Relaxed structures from a DFT study of these cases:
- an O vacancy with added H near the interface of SiO2 on Si(001)
- an O vacancy near the interface of SiO2 on Si(001)

They can include metastable forms and reference structures, such as a clean host or a free molecule. Learned potentials proposed many of the starting structures, and made any amorphous part.

A periodic cell (H7O85Si166, charge +1), relaxed in HSE06:
258
Lattice="12.1738 0 0 0 12.1738 0 -0.3008 0.1299 29.8115" pbc="T T T"
O 0.966 8.332 0.035
O 5.977 6.089 0.126
Si 9.365 11.26 0.144
O 3.816 1.381 0.255
Si 2.46 8.957 0.42
O 10.42 10.103 0.519
Si 2.265 0.923 0.568
Si 4.489 5.564 0.64
Si 5.298 1.919 0.712
Si 7.465 6.632 0.685
Si 11.727 7.684 0.657
Si 7.122 10.576 0.655
Si 11.902 3.916 0.764
Si 9.557 3.295 0.924
O 9.87 0.317 1.044
Si 2.319 10.985 1.706
Si 3.515 7.345 1.834
Si 6.111 0.083 1.948
Si 1.111 2.439 1.969
Si 12.097 5.877 2.009
Si 7.202 8.599 1.952
Si 10.907 9.435 1.952
Si 4.821 3.745 2.07
Si 8.411 4.982 2.055
Si 9.653 1.406 2.244
Si 5.318 8.02 3.25
Si 0.51 10.426 3.186
Si 4.168 11.567 3.162
Si 2.916 3.154 3.32
Si 1.761 6.652 3.273
Si 6.634 4.297 3.419
Si 10.241 5.57 3.405
Si 9.032 9.101 3.352
Si 7.795 0.699 3.455
Si 11.577 1.793 3.466
Si 3.533 1.233 4.565
Si 5.98 6.191 4.647
Si 1.116 8.559 4.556
Si 4.739 9.811 4.64
Si 10.865 3.69 4.703
Si 2.355 4.927 4.73
Si 8.428 10.971 4.685
Si 12.11 12.12 4.739
Si 7.189 2.496 4.798
Si 9.639 7.354 4.779
Si 1.766 0.626 6.021
Si 5.313 1.848 6.023
Si 4.189 5.545 6.042
Si 11.51 7.987 6.029
Si 2.915 9.17 5.982
Si 6.577 10.38 6.02
Si 9.049 3.088 6.083
Si 0.508 4.32 6.051
Si 7.782 6.747 6.067
Si 10.242 11.572 6.06
Si 5.96 0.035 7.379
Si 9.641 1.246 7.405
Si 1.124 2.469 7.369
Si 4.756 3.692 7.379
Si 8.408 4.914 7.416
Si 12.081 6.149 7.393
Si 3.546 7.366 7.38
Si 7.182 8.57 7.413
Si 10.86 9.772 7.425
Si 2.339 10.984 7.383
Si 7.787 0.658 8.735
Si 11.471 1.875 8.739
Si 2.937 3.097 8.736
Si 10.248 5.538 8.746
Si 1.73 6.741 8.747
Si 6.575 4.285 8.754
Si 5.361 7.956 8.766
Si 9.018 9.159 8.769
Si 0.51 10.419 8.758
Si 4.147 11.594 8.75
Si -0.098 0.08 10.118
Si 3.54 1.272 10.092
Si 7.183 2.473 10.119
Si 10.869 3.708 10.099
Si 2.342 4.911 10.107
Si 5.952 6.104 10.119
Si 9.608 7.319 10.13
Si 1.1 8.569 10.081
Si 4.756 9.784 10.111
Si 8.402 11.014 10.089
Si 9.027 3.11 11.444
Si 11.454 7.951 11.439
Si 2.917 9.162 11.434
Si 10.226 11.639 11.437
Si 1.724 0.701 11.477
Si 5.346 1.872 11.476
Si 0.537 4.286 11.468
Si 4.137 5.511 11.508
Si 7.771 6.704 11.489
Si 6.578 10.421 11.45
Si 10.802 9.785 12.749
Si 2.316 11.002 12.743
Si 5.974 0.064 12.834
Si 9.63 1.304 12.8
Si -0.053 6.125 12.781
Si 3.513 7.365 12.83
Si 7.147 8.573 12.771
Si 1.151 2.51 12.912
Si 4.725 3.672 12.879
Si 8.37 4.863 12.873
Si 0.475 10.384 14.041
Si 10.285 5.564 14.094
Si 8.955 9.216 14.09
Si 4.112 11.581 14.123
Si 7.812 0.749 14.173
Si 11.458 1.854 14.197
Si 1.709 6.749 14.223
Si 5.334 8.014 14.154
Si 6.522 4.242 14.271
Si 2.97 3.06 14.364
Si 10.626 3.678 15.446
Si 9.665 7.404 15.389
Si 8.371 11.061 15.444
Si 5.96 6.2 15.464
Si 1.074 8.625 15.477
Si 4.739 9.816 15.548
Si -0.148 12.13 15.459
Si 3.556 1.114 15.631
Si 7.055 2.388 15.731
Si 2.464 5.017 15.666
H 11.792 4.007 16.53
Si 7.908 6.614 16.651
Si 11.297 8.387 16.748
Si 1.748 0.139 16.805
Si 2.807 9.406 16.837
Si 6.429 10.935 16.752
Si 10.274 11.321 16.782
Si 8.732 3.56 16.894
Si 5.501 1.021 16.995
Si 4.324 5.635 17.025
O 8.211 5.085 17.157
O 10.739 9.822 17.278
Si 0.92 4.652 17.383
O 2.282 10.864 17.361
H 4.754 4.38 17.707
O 7.828 7.663 17.889
H 10.044 12.161 17.984
O 1.232 0.908 18.143
O 11.616 7.56 18.11
O 3.05 8.436 18.151
O 6.89 10.194 18.152
O 9.179 3.075 18.385
O 1.324 3.484 18.408
Si 11.841 6.112 18.749
Si 4.155 7.351 18.665
Si 7.031 8.721 18.806
O 10.42 5.365 18.884
O 5.533 8.14 18.957
Si 1.679 2.08 19.143
Si 4.691 1.241 19.247
O 3.275 2.056 19.349
Si 9.684 4.088 19.56
O 4.437 11.917 19.84
O 0.435 6.243 20.141
O 3.753 6.734 20.133
O 5.731 2.046 20.181
O 7.846 8.848 20.183
O 10.792 3.316 20.401
O 8.466 4.644 20.429
O 0.831 1.923 20.5
H 2.185 11.02 20.597
O 6.117 5.726 20.764
O 8.083 1.48 21.126
H 2.431 7.917 21.063
Si 3.523 11.345 21.085
O 10.641 0.816 21.178
Si 11.562 2.152 21.194
O 8.725 11.142 21.154
Si 4.749 6.337 21.381
Si 6.618 2.01 21.532
Si 7.31 4.924 21.505
Si 8.131 9.691 21.536
Si 0.539 6.926 21.611
O 1.674 8.065 21.634
Si 9.155 0.415 21.698
O 4.207 10.03 21.72
O 11.316 7.616 22.006
O 6.756 3.52 22.08
O 3.438 0.322 22.218
O 5.096 7.658 22.225
O 4.045 5.2 22.274
O 6.733 9.791 22.32
O 9.21 9 22.487
O 0.826 5.693 22.61
Si 5.258 9.216 22.622
O 5.926 1.083 22.671
O 11.778 2.672 22.7
O 7.795 5.826 22.754
Si 4.395 1.127 23.233
O 3.94 2.667 23.164
O 9.967 4.555 23.201
Si 10.408 8.208 23.192
O 9.066 0.507 23.307
Si 3.907 4.218 23.557
Si 11.017 3.517 23.85
Si 8.962 5.637 23.861
Si 1.112 5.313 24.145
O 9.757 7.018 24.08
O 2.48 4.489 24.239
O 11.3 9.122 24.189
O 5.014 9.398 24.214
O 11.343 0.247 24.468
Si 9.892 0.932 24.621
O 5.064 4.522 24.65
O 4.283 0.459 24.708
O -0.066 4.345 24.701
O 10.136 2.521 24.757
O 1.202 6.665 25.003
O 1.738 11.992 24.97
O 4.808 7.044 25.173
O 8.399 5.114 25.27
Si 5.45 8.491 25.489
O 7.073 8.486 25.637
Si 0.26 12.139 25.611
Si 11.201 9.351 25.802
Si 3.119 12.275 25.779
O 9.122 0.455 25.931
Si 4.954 5.594 25.859
O 9.612 9.399 26.077
O -0.216 10.719 26.264
Si 1.151 7.361 26.457
O 2.28 8.516 26.516
O 0.345 1.281 26.588
O 11.89 8.107 26.594
Si 8.104 9.263 26.624
O 6.286 5.713 26.748
O 3.331 10.999 26.739
O 2.933 1.384 26.756
Si 7.762 5.067 26.75
O 3.69 5.185 26.753
O 7.503 10.756 26.81
O 4.828 8.973 26.907
O 7.484 3.547 27.201
Si 8.312 12.099 27.201
Si 3.332 9.478 27.273
Si 1.577 1.909 27.479
O 1.757 3.53 27.637
O 1.408 6.186 27.559
O 7.297 1.037 27.763
Si 2.492 4.985 27.806
O 8.729 5.884 27.765
O 8.203 8.485 28.034
Si 7.295 2.512 28.418
O 9.334 11.73 28.394
Si 8.745 7.157 28.799
O 1.285 1.203 28.908
O 3.01 9.393 28.859
H -0.173 4.285 29.167
H 6.037 10.492 29.223
O 5.899 2.587 29.251
O 3.174 5.173 29.265
O 10.268 7.418 29.349
O 8.553 2.81 29.379

A periodic cell (H7O85Si166, net moment 1 μB), relaxed in HSE06:
258
Lattice="12.1738 0 0 0 12.1738 0 -0.3008 0.1299 29.8115" pbc="T T T"
O 0.965 8.33 0.028
O 5.983 6.075 0.136
Si 9.366 11.266 0.13
O 3.822 1.377 0.249
Si 2.46 8.954 0.41
O 10.429 10.116 0.504
Si 2.269 0.925 0.563
Si 11.723 7.688 0.65
Si 5.299 1.919 0.72
Si 4.492 5.559 0.653
Si 7.468 6.615 0.704
Si 7.126 10.569 0.652
Si 11.909 3.911 0.762
Si 9.565 3.294 0.927
O 9.868 0.326 1.026
Si 2.327 10.981 1.695
Si 3.52 7.345 1.832
Si 6.119 0.076 1.945
Si 10.911 9.442 1.939
Si 1.118 2.434 1.969
Si 12.1 5.876 1.997
Si 7.209 8.592 1.952
Si 4.822 3.738 2.081
Si 8.416 4.969 2.068
Si 9.66 1.401 2.241
Si 5.326 8.011 3.248
Si 0.521 10.415 3.177
Si 4.176 11.556 3.156
Si 2.921 3.142 3.326
Si 1.768 6.643 3.266
Si 9.044 9.093 3.345
Si 6.641 4.281 3.425
Si 10.254 5.557 3.405
Si 7.806 0.687 3.452
Si 11.586 1.778 3.461
Si 3.544 1.217 4.564
Si 5.991 6.179 4.645
Si 1.127 8.547 4.55
Si 4.75 9.801 4.637
Si 10.88 3.675 4.699
Si 2.364 4.918 4.727
Si 8.442 10.958 4.68
Si 12.125 12.105 4.732
Si 7.202 2.479 4.799
Si 9.654 7.344 4.772
Si 1.78 0.606 6.018
Si 5.327 1.829 6.021
Si 0.522 4.302 6.049
Si 4.202 5.528 6.038
Si 11.525 7.969 6.025
Si 2.929 9.152 5.978
Si 6.592 10.363 6.013
Si 9.066 3.068 6.077
Si 7.799 6.731 6.059
Si 10.26 11.552 6.052
Si 9.664 1.224 7.395
Si 1.143 2.45 7.365
Si 4.774 3.674 7.373
Si 8.429 4.896 7.407
Si 12.098 6.13 7.391
Si 3.562 7.347 7.378
Si 7.2 8.553 7.404
Si 10.877 9.752 7.42
Si 2.354 10.963 7.379
Si 5.978 12.189 7.373
Si 7.813 0.63 8.723
Si 11.49 1.852 8.733
Si 2.958 3.075 8.73
Si 6.6 4.26 8.743
Si 10.266 5.512 8.743
Si 1.749 6.715 8.744
Si 4.166 11.571 8.742
Si 5.386 7.93 8.758
Si 9.037 9.135 8.762
Si 0.528 10.392 8.754
Si -0.079 0.053 10.108
Si 3.564 1.248 10.083
Si 7.219 2.446 10.101
Si 10.89 3.681 10.097
Si 2.363 4.885 10.105
Si 5.986 6.079 10.11
Si 9.627 7.295 10.122
Si 1.118 8.541 10.08
Si 4.779 9.759 10.099
Si 8.425 10.987 10.081
Si 9.05 3.078 11.444
Si 11.471 7.914 11.435
Si 2.945 9.129 11.422
Si 6.601 10.389 11.44
Si 10.248 11.616 11.43
Si 1.743 0.677 11.463
Si 5.387 1.839 11.451
Si 0.558 4.254 11.465
Si 4.173 5.477 11.492
Si 7.806 6.663 11.491
Si 10.824 9.758 12.734
Si 2.342 10.975 12.72
Si 9.669 1.276 12.803
Si 4.777 3.633 12.848
Si -0.046 6.087 12.781
Si 3.543 7.329 12.813
Si 7.171 8.54 12.758
Si 6.006 12.21 12.821
Si 1.165 2.47 12.909
Si 8.424 4.833 12.884
Si 0.508 10.347 14.017
Si 10.337 5.465 14.135
Si 5.362 7.976 14.146
Si 8.977 9.184 14.076
Si 4.136 11.558 14.102
Si 7.843 0.718 14.165
Si 11.466 1.862 14.219
Si 1.747 6.682 14.189
Si 3.014 3.037 14.31
Si 6.56 4.214 14.259
Si 9.693 7.357 15.343
Si 1.118 8.571 15.423
Si 8.396 11.029 15.444
Si -0.118 12.102 15.421
Si 5.96 6.157 15.47
Si 4.765 9.793 15.522
Si 3.582 1.099 15.599
Si 10.894 3.692 15.621
Si 2.43 4.929 15.636
Si 7.128 2.377 15.721
Si 7.936 6.583 16.622
Si 11.347 8.318 16.68
Si 6.44 10.922 16.747
Si 1.77 0.11 16.775
Si 2.828 9.372 16.8
Si 10.327 11.258 16.756
Si 8.854 3.543 16.859
Si 0.583 4.366 16.94
Si 5.521 1.036 16.98
Si 4.28 5.571 16.991
O 8.267 5.056 17.107
O 10.79 9.752 17.239
O 2.3 10.829 17.319
H 4.757 4.341 17.688
O 7.874 7.631 17.878
O 11.725 7.428 17.976
H 10.105 12.082 17.972
O 1.255 0.853 18.128
O 3.079 8.421 18.124
O 6.873 10.15 18.143
O 1.034 3.451 18.233
O 9.159 3.058 18.396
Si 4.147 7.294 18.622
O 10.454 5.312 18.846
Si 7.032 8.671 18.78
O 5.551 8.051 18.912
Si 1.576 2.149 19.023
Si 4.589 1.347 19.192
O 3.191 2.215 19.221
Si 11.141 6.71 19.29
Si 9.658 4.093 19.544
O 4.283 12.033 19.797
H 10.153 7.555 19.958
O 3.745 6.713 20.11
O 5.63 2.106 20.178
O 0.241 6.391 20.234
O 7.817 8.822 20.179
O 0.774 1.974 20.421
O 8.442 4.695 20.402
O 10.695 3.337 20.481
H 2.135 10.98 20.645
O 6.102 5.742 20.798
H 2.46 7.829 21.011
O 8.006 1.433 21.082
O 8.727 11.121 21.13
Si 3.467 11.4 21.072
O 10.606 0.824 21.152
Si 11.529 2.165 21.17
Si 4.726 6.362 21.378
Si 6.562 2.017 21.495
Si 7.306 4.933 21.505
Si 8.136 9.671 21.519
Si 9.119 0.411 21.659
Si 0.582 6.939 21.712
O 1.813 7.976 21.708
O 4.262 10.141 21.698
O 6.767 3.514 22.064
O 3.352 0.373 22.212
O 5.056 7.71 22.189
O 11.458 7.708 22.242
O 4.031 5.243 22.308
O 6.759 9.779 22.339
O 9.236 8.984 22.455
O 5.863 1.097 22.641
O 0.844 5.641 22.637
Si 5.256 9.259 22.598
O 11.773 2.644 22.695
O 7.809 5.815 22.765
Si 4.339 1.155 23.216
O 3.909 2.704 23.179
O 10.018 4.607 23.223
O 9.039 0.506 23.273
Si 10.398 8.265 23.289
Si 3.905 4.252 23.58
Si 11.021 3.503 23.84
Si 8.973 5.654 23.877
O 9.716 7.061 24.136
Si 1.103 5.292 24.183
O 5.003 9.423 24.196
O 2.505 4.535 24.316
O 11.202 9.235 24.302
O 11.295 0.241 24.505
Si 9.843 0.932 24.599
O 4.234 0.471 24.687
O 10.093 2.522 24.721
O -0.044 4.279 24.723
O 5.077 4.534 24.666
O 1.111 6.661 25.027
O 1.687 12.004 24.992
O 4.818 7.061 25.154
O 8.409 5.102 25.277
Si 5.443 8.516 25.468
O 7.066 8.519 25.641
Si 0.218 12.173 25.649
Si 3.084 0.114 25.771
O 9.046 0.46 25.9
Si 4.966 5.622 25.86
Si 11.166 9.41 25.914
O 9.587 9.433 26.23
O -0.248 10.779 26.367
Si 1.127 7.38 26.471
O 2.27 8.524 26.484
O 0.322 1.337 26.595
O 2.915 1.399 26.749
O 6.301 5.75 26.744
O 11.884 8.151 26.654
Si 8.053 9.279 26.684
O 3.311 11.011 26.73
Si 7.767 5.082 26.752
O 3.709 5.231 26.775
O 4.813 8.989 26.885
O 7.447 10.771 26.855
O 7.469 3.57 27.214
Si 8.277 12.114 27.201
Si 3.316 9.486 27.253
Si 1.57 1.94 27.478
O 1.768 3.558 27.633
O 1.416 6.212 27.574
O 7.277 1.058 27.773
Si 2.502 5.012 27.813
O 8.738 5.899 27.763
O 8.112 8.472 28.08
Si 7.289 2.532 28.429
O 9.321 11.75 28.378
Si 8.728 7.156 28.816
O 2.997 9.386 28.838
O 1.286 1.226 28.905
H -0.17 4.269 29.162
H 6.032 10.485 29.226
O 5.897 2.609 29.267
O 3.175 5.175 29.278
O 10.256 7.441 29.341
O 8.557 2.819 29.379

A periodic cell (H7O85Si166, charge -1), relaxed in HSE06:
258
Lattice="12.1738 0 0 0 12.1738 0 -0.3008 0.1299 29.8115" pbc="T T T"
O 0.968 8.337 0.033
O 5.98 6.091 0.126
Si 9.372 11.27 0.13
O 3.823 1.384 0.249
Si 2.464 8.961 0.419
O 10.434 10.124 0.517
Si 2.27 0.929 0.568
Si 4.49 5.566 0.644
Si 5.302 1.921 0.719
Si 7.466 6.638 0.69
Si 11.727 7.692 0.658
Si 7.131 10.58 0.655
Si 11.911 3.921 0.769
Si 9.564 3.306 0.927
O 9.866 0.342 1.015
Si 2.328 10.988 1.706
Si 3.522 7.349 1.836
Si 6.12 0.085 1.952
Si 1.122 2.442 1.973
Si 12.104 5.885 2.01
Si 7.209 8.604 1.956
Si 10.914 9.446 1.951
Si 4.828 3.747 2.075
Si 8.418 4.99 2.059
Si 9.661 1.411 2.239
Si 0.522 10.425 3.19
Si 4.178 11.566 3.168
Si 2.927 3.153 3.328
Si 1.771 6.654 3.278
Si 5.326 8.021 3.256
Si 6.644 4.299 3.423
Si 10.251 5.571 3.411
Si 9.044 9.104 3.354
Si 7.809 0.699 3.457
Si 11.585 1.789 3.464
Si 3.547 1.231 4.574
Si 1.128 8.559 4.564
Si 4.751 9.811 4.648
Si 10.879 3.687 4.705
Si 2.368 4.928 4.737
Si 5.993 6.192 4.656
Si 8.442 10.972 4.691
Si 12.124 12.119 4.743
Si 7.205 2.497 4.802
Si 9.654 7.356 4.784
Si 1.78 0.622 6.031
Si 5.331 1.848 6.03
Si 11.524 7.984 6.04
Si 2.928 9.168 5.993
Si 6.593 10.378 6.027
Si 9.066 3.085 6.089
Si 0.522 4.316 6.059
Si 4.203 5.542 6.052
Si 7.8 6.747 6.075
Si 10.258 11.57 6.067
Si 5.979 0.034 7.387
Si 9.662 1.244 7.414
Si 1.141 2.465 7.38
Si 4.774 3.688 7.391
Si 8.43 4.912 7.423
Si -0.075 6.144 7.404
Si 3.561 7.363 7.392
Si 7.203 8.57 7.423
Si 10.878 9.771 7.436
Si 2.353 10.98 7.396
Si 7.809 0.652 8.745
Si 2.955 3.093 8.749
Si 11.49 1.871 8.754
Si 6.6 4.279 8.762
Si 10.268 5.53 8.761
Si 1.747 6.732 8.762
Si 5.383 7.95 8.773
Si 9.04 9.156 8.784
Si 0.526 10.412 8.775
Si 4.166 11.594 8.758
Si -0.079 0.074 10.133
Si 3.557 1.266 10.108
Si 7.212 2.467 10.129
Si 10.891 3.7 10.12
Si 2.359 4.902 10.127
Si 5.98 6.099 10.125
Si 9.634 7.315 10.143
Si 1.115 8.559 10.099
Si 4.782 9.784 10.114
Si 8.432 11.014 10.107
Si 2.947 9.154 11.432
Si 1.738 0.701 11.497
Si 5.372 1.87 11.482
Si 9.048 3.101 11.466
Si 0.555 4.279 11.497
Si 4.168 5.502 11.513
Si 7.802 6.685 11.499
Si 11.476 7.928 11.469
Si 6.605 10.413 11.461
Si 10.251 11.644 11.467
Si 2.334 10.989 12.744
Si 6.003 0.061 12.841
Si 9.678 1.313 12.843
Si -0.043 6.106 12.829
Si 3.531 7.356 12.824
Si 7.186 8.562 12.775
Si 10.828 9.778 12.765
Si 1.159 2.497 12.948
Si 4.75 3.661 12.889
Si 8.424 4.865 12.893
Si 5.365 7.996 14.138
Si 8.987 9.191 14.113
Si 0.509 10.355 14.06
Si 4.131 11.581 14.117
Si 7.84 0.744 14.186
Si 10.329 5.476 14.167
Si 1.759 6.699 14.233
Si 11.464 1.91 14.279
Si 6.561 4.234 14.265
Si 2.99 3.084 14.374
Si 9.73 7.372 15.387
Si -0.115 12.127 15.441
Si 5.977 6.185 15.463
Si 1.095 8.564 15.469
Si 4.769 9.806 15.521
Si 8.398 11.049 15.458
Si 3.569 1.119 15.616
Si 7.13 2.404 15.743
Si 10.922 3.76 15.676
Si 2.404 4.979 15.715
H -0.017 5.996 16.104
Si 7.946 6.609 16.619
Si 1.771 0.115 16.804
Si 11.351 8.313 16.784
Si 2.831 9.374 16.793
Si 6.434 10.944 16.751
Si 10.33 11.281 16.771
Si 8.869 3.576 16.867
Si 5.515 1.054 16.983
Si 0.495 4.674 17.046
Si 4.315 5.591 16.991
O 8.251 5.08 17.11
O 10.79 9.785 17.254
O 2.321 10.832 17.32
H 4.813 4.375 17.7
O 7.835 7.664 17.86
H 10.097 12.12 17.975
O 1.087 3.428 18.114
O 3.091 8.426 18.119
O 1.274 0.813 18.18
O 11.632 7.585 18.207
O 6.852 10.181 18.157
O 9.178 3.116 18.411
Si 4.163 7.309 18.625
Si 11.806 6.05 18.712
Si 7.026 8.699 18.783
Si 1.571 2.187 18.977
O 10.292 5.506 19.011
O 5.547 8.084 18.972
Si 4.576 1.357 19.19
O 3.19 2.222 19.227
Si 9.621 4.161 19.577
O 4.287 12.04 19.809
O 0.419 6.149 20.131
O 3.718 6.73 20.107
O 5.62 2.113 20.178
O 7.846 8.847 20.164
O 0.765 2.029 20.392
O 8.352 4.614 20.444
O 10.707 3.414 20.477
H 2.126 10.976 20.627
O 6.055 5.737 20.812
H 2.366 7.869 20.939
O 10.586 0.881 21.129
O 7.992 1.475 21.1
Si 11.527 2.217 21.138
O 8.708 11.159 21.135
Si 3.453 11.4 21.063
Si 4.681 6.369 21.377
Si 6.532 2.022 21.504
Si 7.236 4.912 21.533
Si 8.135 9.695 21.505
Si 9.113 0.451 21.65
Si 0.52 6.868 21.56
O 1.668 8.002 21.587
O 4.244 10.139 21.7
O 11.318 7.585 22.003
O 6.678 3.509 22.119
O 3.326 0.355 22.223
O 5.019 7.707 22.205
O 3.981 5.247 22.303
O 6.748 9.77 22.32
O 9.233 9.024 22.457
O 5.844 1.068 22.63
O 0.81 5.674 22.617
Si 5.245 9.258 22.588
O 11.771 2.662 22.681
O 7.748 5.804 22.787
Si 4.326 1.139 23.209
O 3.898 2.689 23.175
O 9.959 4.566 23.195
Si 10.407 8.201 23.164
O 9.044 0.533 23.27
Si 3.873 4.24 23.562
Si 11.009 3.514 23.819
Si 8.948 5.638 23.854
Si 1.087 5.309 24.147
O 9.724 7.033 24.062
O 11.292 9.109 24.184
O 5.002 9.426 24.193
O 2.462 4.502 24.285
O 11.312 0.246 24.465
Si 9.864 0.943 24.586
O 5.043 4.534 24.65
O 4.244 0.466 24.69
O 10.12 2.526 24.737
O -0.084 4.33 24.702
O 1.163 6.663 25.011
O 1.704 12 24.966
O 4.798 7.062 25.163
O 8.416 5.117 25.281
Si 5.434 8.515 25.461
O 7.057 8.502 25.628
Si 0.228 12.145 25.607
Si 4.948 5.613 25.849
Si 11.185 9.35 25.789
Si 3.09 12.281 25.764
O 9.091 0.462 25.901
O 9.597 9.406 26.07
O -0.238 10.721 26.259
Si 1.13 7.364 26.458
O 2.262 8.517 26.512
O 0.324 1.284 26.595
O 11.872 8.116 26.604
Si 8.09 9.27 26.617
O 2.914 1.389 26.746
Si 7.76 5.077 26.747
O 6.286 5.729 26.732
O 3.299 11.007 26.731
O 3.693 5.214 26.766
O 7.492 10.763 26.814
O 4.812 8.993 26.883
O 7.471 3.56 27.205
Si 8.309 12.107 27.188
Si 3.315 9.484 27.261
Si 1.563 1.916 27.474
O 1.756 3.538 27.632
O 1.4 6.194 27.566
O 7.306 1.047 27.768
Si 2.489 4.996 27.807
O 8.722 5.889 27.772
O 8.194 8.487 28.024
Si 7.3 2.523 28.422
O 9.339 11.732 28.375
Si 8.74 7.166 28.801
O 3.006 9.394 28.85
O 1.286 1.214 28.908
H -0.167 4.287 29.17
H 6.044 10.494 29.224
O 5.905 2.59 29.257
O 3.17 5.175 29.27
O 10.264 7.43 29.349
O 8.561 2.828 29.376
